formula & symmetry & method & ΔE_f [eV atom⁻¹] \\
\hline
HfV2C & P4/nmm & r2SCAN & -0.49 \\
Mn3Al5 & I4/mmm & r2SCAN & -0.28 \\